crystal  space group  case  theory  remark  result
corundum (Al2O3)  -  (C_{O}–C_{O}) defect complex, q = +2  r²SCAN  -  Bader effective charge of an individual Al atom at a distance of 1.9 Å from the defect center 2.46 e; Bader effective charge of an individual Al atom at a distance of 2.3 Å from the defect center 2.49 e; Bader effective charge of an individual O atom at a distance of 2.4 Å from the defect center -1.66 e; mean Bader charge on 3 O atoms at 2.5 Å from the defect centre -1.66 e; Bader effective charge of an individual Al atom at a distance of 2.5 Å from the defect center 2.50 e; mean Bader charge on 2 Al atoms at 2.6 Å from the defect centre 2.49 e
amorphous In-Zn-O with In:Zn = 1:1  -  O atom (bonded to 2 In and 2 Zn; 3.33 Å from the defect) at an O vacancy (charge 0; the missing O was bonded to 1 In and 3 Zn; nearest metals In at 1.7 Å, Zn at 1.7 Å, Zn at 1.7 Å, Zn at 2.6 Å and Zn at 3.3 Å)  r²SCAN  not checked against measurements; a learned potential made the glass; with the core hole its sign may differ  initial-state O 1s core-level binding energy shift relative to the O average in the defect-free film -0.31 eV; initial-state contribution to the O 1s binding energy shift, referenced to the same atom with no defect present -0.04 eV
a 3-layer stack of MoSi2N4 in AbBcBbA BcCaCcB CbBaBbC stacking  -  sites lettered from the bottom, anions in capitals  r2SCAN+rVV10  not checked against measurements  Ev(Γ) vs. top-surface vacuum level -5.324 eV; VBM weight on layer 1 from the bottom 87 %; VBM weight on layer 2 from the bottom 12 %; VBM weight on layer 3 from the bottom 1 %; EC(K) − E_vac,top -3.561 eV; layer-projected weight of the conduction band minimum (CBM) on layer 1 from the bottom 0.00 %
ordered In0.75Al0.25As  P-43m  H_{As} defect, alloy with ordered site occupancies  HSE  -  nearest-neighbour H–Al distance, charge state +2 1.65 angstrom; H off-site displacement, q = +2 0.77 angstrom; nearest-neighbour H–Al distance, charge state 0 1.61 angstrom; H off-site displacement, q = 0 1.10 angstrom
bulk AlF3  R-3c  etch reaction AlF3(s) + 2 HCl(g) → AlFCl2(g) + 2 HF(g)  rev-vdW-DF2//r2SCAN+rVV10  only r2SCAN+rVV10 has a lab check's verdict  overall reaction energy, normalized per atom removed 3.31 eV
an O vacancy with added Cl near the interface of amorphous SiO2 on amorphous InGaZnO4  -  0.8 Å into the amorphous InGaZnO4 from interface 1  HSE  one site in one model  total spin moment in charge state +3 0.00 Bohr magnetons; d(Cl–Si), shortest bond of the Cl atom, q = +3 2.159 angstrom; IAO atomic charge of Cl for the defect in charge state +3 -0.20 e
AlN  P63mc  ordered alloy with Ge on 1 of 8 Al sites, wurtzite structure, neutral Al7GeN8 cell of symmetry P3m1, in shear on (10-10) along [-12-10], other stresses relaxed  GGA-PBEsol  -  Cauchy shear stress τ under 1.4% shear deformation 0.81 GPa; Cauchy shear stress τ under 3.5% shear deformation 2.46 GPa; Cauchy shear stress τ under 7% shear deformation 5.52 GPa; Cauchy shear stress τ under 10.5% shear deformation 8.50 GPa; Cauchy shear stress τ under 14% shear deformation 11.1 GPa; Cauchy shear stress τ under 17.5% shear deformation 13.2 GPa
single Na adatom on free-standing pristine graphene under 6% biaxial tensile strain  -  -  HSE06+rVV10 on r2SCAN+rVV10 geometries  not checked against measurements  through-sheet diffusion barrier from where the atom lands 11.03 eV